Within rVV10, In3VO7 [R3m] is found to have a computed energy gap of 2.4 eV. Al2TaN3O [Immm] was studied in HISS, where its V/N equals 12 Å³/atom. Within PET-OMAD-S (machine-learned potential), Au2InBS4 [I-4] (remark: without LO-TO splitting) is found to have a top zone-centre optical mode of 596 cm-1. K2CuTlF6 [Fm-3m] was studied in MACE-MPA-0 (machine-learned potential), where its V/N equals 17 Å³/atom. Ba2MgAgAl4 [C2/m] (+1.6% strain applied along the [010] axis) was studied in HSE06, where its computed energy gap equals 0.0 eV. Measurements on P (black, Cmce) at ambient pressure find a band gap of 0.31 eV (electrical and photoconductivity measurements). Within LDA, P [Pm-3m] (pressure: 2.5 GPa) is found to have a computed energy gap of 0.0 eV. IrNiCuAl [Pmmm] was studied in HSE06, where its computed energy gap equals 0.0 eV. NaAgCrO4 [I-4] was studied in r2SCAN, where its formation energy equals -1.5 eV/atom. Within MACE-MPA-0 (machine-learned potential), Ag5SbO4Se [P4/nmm] is found to have an elastic modulus C44 of 3.75 GPa, a Poisson's ratio (Hill) of 0.402, a longitudinal sound velocity v_l (polycrystalline) of 2.901 km s⁻¹, a polycrystalline transverse sound velocity of 1.174 km s⁻¹ and a Debye temperature (elastic) of 150.6 K. Sr2SeI2 [P-3m1] was studied in rev-vdW-DF2, where its elastic modulus C13 equals 10.24 GPa, its elastic modulus C33 equals 23.99 GPa, its elastic modulus C44 equals 6.78 GPa, its median optical transition energy E_med equals 6.238 eV and its Poisson's ratio (Hill) equals 0.274. AgAlSeSO8 [C2/m] (100% unlike-species pairs, C2/m ordering) was studied in r2SCAN, where its formation energy equals -1.5 eV/atom. Cu2ZnGeTe4 [I-42m] (+1% biaxial strain in the (110) plane, other dimensions held) was studied in PET-OMAD-S (machine-learned potential), where its E(ε) − E(0) equals 2.084 meV per atom and its direction-averaged in-plane stress σ_ip (positive for tension) equals 1.195 GPa. Within r2SCAN, Sr2PtCoSi2 [P-4m2] (+1.6% isotropic strain within the (001) plane) is found to have a strain along the (001) plane normal of -2.257 %. Within AM05, AlYAu2 [Fm-3m] is found to have an electronic DOS in a window of about ±0.2 eV centered on the Fermi energy of 0.417 states/eV per atom and an average band velocity magnitude at E_F of 8.008 10⁵ m/s. RuCu5 [P4/mmm] was studied in BEEF-vdW, where its V/N equals 13 Å³/atom. Within HISS, CaInSn [P6_3/mmc] (pressure: 1 GPa) is found to have an electronic DOS in a window of about ±0.2 eV centered on the Fermi energy of 0.247 states/eV per atom.